Calculated properties

HSE06 predicts that Ba2SrWO6 (R-3) has an enthalpy of formation of -2.78 eV/atom.
r2SCAN predicts that chalcopyrite ZnGeAs₂ has an enthalpy of formation of -0.23 eV/atom. When it is measured, the formation enthalpy is -73.2 kJ/mol.